Calculated properties

DFT-PBE run on ordered Ga₀.₅Al₀.₅P (space group P4̄m2), biaxially strained by +1% in the (001) plane finished: strain normal to the (001) plane = -0.901 %